First-principles data

DFT (PBEsol) predicts that the band of the O-H stretch of weakly hydrogen-bonded OH bonded to two Al (the lower in wavenumber of 2 such; one mode per cell) at the reacting site before the step O-SiMe3* + Al2Me6 → O-Al2Me5* + SiMe4 (earlier: SiMe3(NMe2) binds at O-H and loses NMe2 as HNMe2) on hydroxyl-terminated α-Al2O3(0001) (15.3 μ-OH/nm²) (cell area 1.4 nm²) (remark: not checked against measurements) has a surface-normal component of the infrared intensity per cell of 49 km/mol.

HSE06 on r2SCAN geometries predicts that a Ga atom (neighbours O at 1.87, 1.88 and 1.90 Å; H at 1.73 Å; nearest metal Ga at 2.91 Å; 1.66 Å from the defect) at an O vacancy holding one H (charge 0; as H on metal; the missing O was bonded to 2 Ga and 1 Zn; nearest metals Ga at 1.7 Å, Ga at 1.8 Å, Zn at 2.0 Å, Zn at 3.8 Å and In at 3.8 Å) in amorphous-phase InGaZnO4 (remark: not checked against measurements; a learned potential made the glass; it may ionize in a larger cell; this method's Ga and In couplings were 30 to 70% too small in two measured radicals; the isotropic part lacks core polarization; this form is never the stable one in HSE06) has an a_iso for ⁶⁹Ga of 121 MHz, a ⁶⁹Ga hyperfine tensor eigenvalue closest to zero of 97.0 MHz, a principal value of A(⁶⁹Ga) with the second-largest magnitude of 99.0 MHz and a ⁶⁹Ga hyperfine principal value (largest in magnitude) of 167 MHz.

r2SCAN meta-GGA predicts that In on Hf's site next to interstitial H in monoclinic HfO2 (P21/c) (net spin 0 μB at charge 0 and 1 μB at charge -1) (remark: one charge is never the lowest (negative U); one charge would lose its carrier to a band) has a ΔQ (0/-1) of 2.01 amu^½ Å and a maximum displacement of any atom between the q = 0 and q = -1 geometries of 0.17 Å.

DFT (PBEsol) gives Si diffusion along the coincidence interface of Rh(111) with bcc Ta(110) (6:5 coincidence cell, rotation angle 19.5°, Ta strained by -0.4% and -2.4%) (remark: the same calculation in r2SCAN missed its lab check; an idealized interface; metastable, as the host can rebuild around the defect; may depend on the cell's width) an Ea along [-101], with any defect formation energy included of 2.42 eV, an Ea along [1-21], with any defect formation energy included of 2.42 eV, an activation energy in the easiest direction minus the bulk value of -0.82 eV and a minimum Qgb plus segregation energy, relative to lattice diffusion of -0.91 eV.